* RuCo2NiSi8 (Cm), at 12 GPa: r2SCAN+rVV10 D(E) averaged from about 0.4 eV below to about 0.4 eV above E$_F$ 0.301 states/eV per atom
* ordered NbTi$_3$Si$_{3.5}$Ge$_{0.5}$ (Pmmm), shear strain of +2.25% between the [100] and [010] directions: LAK D(E) averaged from about 0.4 eV below to about 0.4 eV above E$_F$ 0.533 states/eV per atom
* ordered Zr$_{0.5}$Ti$_{0.5}$Se$_2$ (P-3m1): PBE+D3(BJ) D(E) averaged from about 0.4 eV below to about 0.4 eV above E$_F$ 0.274 states/eV per atom
* W$_2$MoReS$_8$ (P-6m2): GFN1-xTB (tight binding) D(E) averaged from about 0.4 eV below to about 0.4 eV above E$_F$ 0.284 states/eV per atom
* ordered SnGe$_2$Ta$_{0.5}$Nb$_{1.5}$Sb (I4mm): r2SCAN+rVV10 D(E) averaged from about 0.4 eV below to about 0.4 eV above E$_F$ 0.314 states/eV per atom
* PtGe2 (Cmce): DFT-PBEsol D(E) averaged from about 0.4 eV below to about 0.4 eV above E$_F$ 0.313 states/eV per atom
* TiMo$_2$NbO$_8$ (Pmmm): DFT-PBE D(E) averaged from about 0.4 eV below to about 0.4 eV above E$_F$ 0.536 states/eV per atom, spin polarisation in the vicinity of the Fermi level 5.62 %, max. atomic spin moment m$_s$ 0.263 Bohr magnetons
* Nb$_2$CN (P4/mmm): optB86b-vdW D(E) averaged from about 0.4 eV below to about 0.4 eV above E$_F$ 0.436 states/eV per atom
* FePt$_2$Cu (Pmmm): DFT-PBE D(E) averaged from about 0.4 eV below to about 0.4 eV above E$_F$ 0.677 states/eV per atom, max. atomic spin moment m$_s$ 3.169 Bohr magnetons
* ZrMn$_6$Al$_3$As$_3$ (P-6m2): TPSS D(E) averaged from about 0.4 eV below to about 0.4 eV above E$_F$ 0.564 states/eV per atom, spin polarisation in the vicinity of the Fermi level 7.31 %, max. atomic spin moment m$_s$ 2.075 Bohr magnetons
* TiZn$_2$ (P6$_3$/mmc): DFT-PBEsol D(E) averaged from about 0.4 eV below to about 0.4 eV above E$_F$ 1.133 states/eV per atom, max. atomic spin moment m$_s$ 0.001 Bohr magnetons
* YMn2Ge2C (P4/mmm), spin-paired calculation: DFT (r2SCAN) D(E) averaged from about 0.4 eV below to about 0.4 eV above E$_F$ 0.701 states/eV per atom